DFT results

r2SCAN+rVV10//PBE0-D3(BJ) gives the gas-phase reaction SiHBr3 → SiHBr2 + Br (remark: not checked against measurements) a reaction enthalpy at 298 K of 368.8 kJ/mol. r²SCAN predicts that carbon (C) [Fd3̄m] (under isotropic tensile stress) has a triaxial modulus 3B (three times the bulk modulus) of 1359 GPa. B3LYP-D4/C-PCM gives TS1 (aqueous Al–N cleavage by H₂PO₄⁻, Al(OH)₂(H₂O)-NHAl(OH)₂(H₂O) cluster model of AlN) (3 further explicit waters, etchant at 1 mol/L, a path on which the metal first binds the new group; at this point: Al-O forms) an Al–N distance to the leaving group of 1.898 Å, a modulus of the imaginary frequency ωi of 65 1/cm, a bond-forming Al–O distance of 2.930 Å and an angle between the forming bond and the leaving-group bond of 72 deg. optB88-vdW//rev-vdW-DF2 predicts that the reaction Ti(CH3)2Cp2* → Ti(CH3)Cp2* + CH3* on Al-terminated Al3Ti(110) (remark: this method puts whole depositions too far uphill) has a ΔE_rxn (species adsorbed separately) of -0.34 eV. scalar-relativistic MP2 gives a pair of neutral Kr and In atoms in vacuum (lowest state found, referenced to the free atoms) (remark: not checked against measurements) an interatomic potential energy U(r) at r = 1.5 Å of 30.80 eV, an interatomic potential energy U(r) at r = 1.6 Å of 21.63 eV, an interatomic potential energy U(r) at r = 1.8 Å of 10.81 eV, an interatomic potential energy U(r) at r = 2 Å of 5.507 eV, an interatomic potential energy U(r) at r = 2.2 Å of 2.842 eV and an interatomic potential energy U(r) at r = 2.4 Å of 1.463 eV. r²SCAN gives an O atom (of a hydroxyl; neighbours In at 2.19 Å (which has 6 O), In at 2.20 Å (5 O), In at 2.29 Å (5 O); H at 0.997 Å; 1.0 Å from the defect) at interstitial H (charge +1; as a hydroxyl; nearest metals In at 2.5 Å, In at 2.7 Å, In at 2.7 Å, Zn at 2.7 Å and Ga at 2.7 Å) in melt-quenched amorphous InGaZnO₄ (quench rate 3 K/ps) (remark: such values missed their lab check; a learned potential made the glass) a ¹⁷O C_Q of -4.53 MHz and a ηQ of 0.20. r2SCAN-D4//ωB97X-D3(BJ) gives gaseous ZrCl3(NCO) (name: trichloro(isocyanato)zirconium) (remark: not checked against measurements) an ionisation energy (vertical) of 10.80 eV, an adiabatic ionisation energy of 10.72 eV, a vertical electron affinity EA_v of 0.96 eV, an adiabatic EA of 1.54 eV and a VDE of the anion of 2.18 eV. r²SCAN gives monoclinic (P21/c) Hf0.5Zr0.5O2 with Y on 6.25% of the cation sites, Ce on 3.12% of the cation sites and compensating vacancies on 1.56% of the O sites (stress-free, one quasi-random Zr15Hf14Y2CeO63 cell) a shortest edge length of the pseudo-cubic unit cell of 5.181 Å, an intermediate axis length of the pseudocubic unit cell of 5.217 Å and a longest pseudocubic axis of 5.352 Å. r²SCAN gives a Zn atom (bonded to 4 O; 2.49 Å from the defect) at an O vacancy holding two H (charge +2; as one H on metal and a hydroxyl; the missing O was bonded to 1 In, 2 Ga and 1 Zn; nearest metals Zn at 1.8 Å, In at 2.0 Å, Ga at 2.4 Å, Ga at 2.8 Å and Ga at 3.2 Å) in amorphous In-Ga-Zn-O (In:Ga:Zn = 1:2:1) (remark: such values missed their lab check; a learned potential made the glass; includes a lasting rearrangement of the glass) a ⁶⁷Zn quadrupole coupling constant (C_Q) of 14.0 MHz and a ηQ of 0.19. PBEsol on r2SCAN+rVV10 geometries predicts that anatase-type TiO₂ containing 1 oxygen vacancy and 2 Ti-site In for every 8 formula units (most stable configuration found, fully relaxed cell, P1 symmetry, ideal anatase axes with a ≤ b) (remark: not checked against measurements; the anatase cell is probably only metastable; the anatase cell is partly reconstructed) has an average titanium Born charge along a of 5.22 e, an average Born dynamical charge of Ti along b of 4.78 e, a mean cc component of the Born effective charge tensor of Ti of 4.96 e, an average indium Born charge along a of 3.86 e, an average Born dynamical charge of In along b of 3.74 e and a mean cc component of the Born effective charge tensor of In of 4.07 e. DD-PBE0 predicts that O vacancy in amorphous Ga–Zn–O with a cation ratio Ga:Zn of 1:5 (150-atom supercell, sample 3) (remark: a learned potential made the glass; not checked against measurements) has a trap depth below EC of the (+2/0) level, with the energetically preferred site taken for each charge of 0.74 eV. r²SCAN gives interstitial Na in α-quartz SiO2 [P3221] (net spin 1 μB at charge 0 and 0 μB at charge -1, in a metastable form at charge -1) (remark: one charge is never the lowest (negative U); one vibration describes it poorly; from an extrapolated curve; such values missed their lab check) a Huang–Rhys factor for lattice relaxation after the charge-state change 0 → -1, evaluated in charge state -1 of 30. HSE06 on r2SCAN geometries predicts that InAs:Ge (F-43m, N_Ge = 6.6×10²⁰ cm⁻³, 3.7% of In sites) (periodically arranged neutral impurities, cell dimensions from r2SCAN+rVV10 for the undoped crystal, no spin-orbit interaction) (remark: this method missed its lab check) has a Burstein–Moss shift ΔEBM (undoped host, rigid bands, same electron concentration) of 1.514 eV, a rigid-band electron optical effective mass of the undoped host at equal carrier density of 0.233 m0 and an unscreened free-carrier plasma energy from rigid filling of the undoped host's conduction bands to the same electron concentration of 1.97 eV. B3LYP-D4/C-PCM gives the aqueous wet-etch step in which two HF together break the Ge-Si bond of the SiGe model GeH₂(SiH₃)-SiH₃ (adduct-free direct pathway, 1 M etchant as a preformed complex, 3 added explicit waters) (remark: this method missed its lab check; ωB97M-V's barriers for Ge and SiGe are far above those from measured etch rates) a Gibbs free energy rise ΔG (25 °C, between the two barrier-defining points of ωB97M-V) of 186.3 kJ/mol. harmonic transition-state theory on rev-vdW-DF2 gives the reaction Al(C2H5)3F* → Al(C2H5)2F* + C2H5* on Al-terminated RuAl(100) (remark: this method missed its lab check on barriers; no saddle, as the path falls straight to the products) a log10(k1/s⁻¹), forward step, T = 200 °C of 10.4, a log10(k1/s⁻¹), forward step, T = 300 °C of 10.3, a log10(k1/s⁻¹), forward step, T = 400 °C of 10.2 and a log10 of the backward rate constant in site⁻¹ s⁻¹ at 300 °C and unit coverages of 7.5. B2GP-PLYP-D3(BJ)//ωB97X-D3(BJ) gives the gas-phase ion-pair formation e⁻ + Nb(NMe2)5 → Nb(NMe2)4⁺ + NMe2⁻ + e⁻ (remark: not checked against measurements) a 0 K thermochemical limit for the reaction of 6.53 eV. GGA-PBEsol predicts that wurtzite AlN with Y on 16.7% of the cation sites ((0001) film at +1% biaxial strain, one quasi-random Al40Y8N48 cell, uniform polarization reversal through the layered hexagonal structure) has a Psp (half the switching charge along c) of 113.5 μC cm⁻². LAK ΔSCF on r2SCAN geometries predicts that a Ga atom (neighbours O at 1.84, 1.84 and 1.85 Å; H at 1.57 Å; nearest metal Ga at 3.08 Å; 1.57 Å from the defect) at interstitial H (charge -1; as H on metal; nearest metals Ga at 1.6 Å, Ga at 2.1 Å, Ga at 3.0 Å, Ga at 3.1 Å and Zn at 3.3 Å) in amorphous Ga-Zn oxide (Ga:Zn = 5:1) (remark: not checked against measurements; a learned potential made the glass; usually not the lowest form at this charge; includes a lasting rearrangement of the glass; without the cell's charged background, about 0.2 eV higher per unit of positive charge) has a Ga 2p chemical shift in binding energy, referenced to the average of all Ga sites in the defect-free film of 0.19 eV. r²SCAN predicts that an In atom (bonded to 5 O at 2.02 to 2.61 Å) in amorphous In-Ga-Zn-O (In:Ga:Zn = 4:2:3) (undefected host, quenched structure no. 2) (remark: such values missed their lab check, which had only other elements; a learned potential made the glass) has a ¹¹⁵In nuclear quadrupole coupling constant (C_Q) of 207 MHz and a ηQ of 0.70. HSE06 on r2SCAN+rVV10 geometries predicts that ZrO₂ (Pca2₁) doped with Ti at 6.25% of the cation sublattice (-1% biaxial strain relative to the polar phase's (111) plane, lowest-energy orientation for this phase, one Zr₃₀Ti₂O₆₄ SQS cell) (remark: not checked against measurements) has an energy of the highest filled state with respect to the polar Pca2_1 film's, with the anions as the alignment reference of 0.00 eV and a conduction-band offset relative to the polar Pca21 film (anion-aligned) of 0.00 eV. PBEsol on r2SCAN+rVV10 geometries predicts that magnesium-doped anatase TiO₂ (8 f.u. cell, 1 Ti → Mg, 1 additional Mg inserted interstitially) (most stable configuration found, fully relaxed cell, P1 symmetry, ideal anatase axes with a ≤ b) (remark: not checked against measurements) has an average titanium Born charge along a of 6.10 e, an average Born dynamical charge of Ti along b of 5.75 e, a mean cc component of the Born effective charge tensor of Ti of 5.29 e, an average magnesium Born charge along a of 2.13 e, an average Born dynamical charge of Mg along b of 2.10 e and a mean cc component of the Born effective charge tensor of Mg of 2.40 e. r2SCAN on r2SCAN+rVV10 geometries gives a surface Hf atom (bonded to 6 O, and to O of the adsorbate; 1.8 Å below the adsorbate-free surface's top heavy atom) beside intact adsorbed BuOH on hydroxylated m-HfO₂(1̄11) with terminal and bridging OH coverages of 2.3 and 2.3 nm⁻² (adsorbed at an areal density of 0.76/nm²) a ground-state Bader charge of Hf of 2.67 e and a net Bader charge of the core-ionized hafnium atom, core-hole charge included of 2.82 e. LDA on r2SCAN+rVV10 geometries predicts that Al in place of Zn at the 180° domain wall on (10-10) in wurtzite ZnO (the zigzag inversion boundary IDB*, charge +1, one defect per 101 Å² of wall, wall moving held flat) (remark: not checked against measurements) has a pristine-wall migration barrier for the same area of wall of 1.590 eV. RPBE//rev-vdW-DF2 predicts that the reaction of MoF₅(g) with 5/4 SiH₄(g) to give Mo(s), 5/4 SiF₄(g) and 5/2 H₂(g) (remark: this method missed its lab check, putting depositions too far uphill) has an electronic energy change of the reaction, ΔE of -5.12 eV, a ΔG at 200 °C with each gas at 1 bar of -5.64 eV, a ΔG at 300 °C with each gas at 1 bar of -5.74 eV and a ΔG at 400 °C with each gas at 1 bar of -5.84 eV. scalar-relativistic r2SCAN predicts that a pair of neutral S and Ba atoms in vacuum (lowest state identified, spin-unrestricted SCF) has a Nα − Nβ at R = 2.2 Å of 0.00. CCSD(T)//ωB97X-D3(BJ) gives the reaction RhBr(CO)(g) + e⁻ → RhBr⁻(g) + CO⁺(g) + e⁻ (remark: not checked against measurements; spin-contaminated) a 0 K thermochemical limit for the reaction of 14.23 eV. r²SCAN gives a Zn atom (bonded to 3 O; to 4 O without the defect; 1.88 Å from the defect) at an O vacancy (charge 0; the missing O was bonded to 1 In and 3 Zn; nearest metals Zn at 1.7 Å, Zn at 1.9 Å, In at 2.2 Å, Zn at 2.4 Å and Zn at 3.1 Å) in amorphous In-Zn oxide (In:Zn = 1:3) (remark: such values missed their lab check; a learned potential made the glass; it may ionize in a larger cell) a ⁶⁷Zn quadrupole coupling constant (C_Q) of 12.4 MHz and a ηQ of 0.13. CCSD(T)//ωB97X-D3(BJ) predicts that gaseous SF3Cl (name: chlorotrifluorosulfur) has an adiabatic EA of 2.22 eV. PBEsol on rescaled r2SCAN geometries gives an unsupported Ø 0.6 nm nanowire with [110] axial orientation, made of tantalum monoarsenide (TaAs) [I4₁md] (8 atoms per unit cell, composition Ta₄As₄) (remark: this method missed its lab check on elements' work functions; partly reconstructed from the ideal cut) a work function Φ of 4.38 eV. vdW-DF2 gives MeSH adsorbed on Ir(111), with a quarter layer of O in fcc hollows (2×2) (coverage 0.98 per nm², intact) a closest bonding distance of adsorbate S to surface Ir of 2.45 Å. LAK on r2SCAN geometries predicts that an O atom (bonded to 3 Ga; 2.98 Å from the defect) at interstitial H (charge -1; as H on metal; nearest metals Ga at 1.6 Å, Ga at 2.8 Å, Ga at 2.9 Å, Ga at 3.0 Å and Ga at 3.2 Å) in amorphous Ga2O3 (remark: such values missed their lab check; a learned potential made the glass; usually not the lowest form at this charge) has a ¹⁷O C_Q of 3.97 MHz. r2SCAN + defect scattering theory predicts that off-center N on the Si site in nickel monosilicide (NiSi) [Pnma] (remark: not checked against measurements) has a direction-averaged residual resistivity per atomic percent in the dilute limit of 32.5 μΩ cm per at.%, a Δρ0,a/c in the dilute limit of 26.1 μΩ cm per at.%, a b-axis residual resistivity per atomic percent in the dilute limit of 29.5 μΩ cm per at.% and a c-axis residual resistivity per atomic percent in the dilute limit of 41.9 μΩ cm per at.%.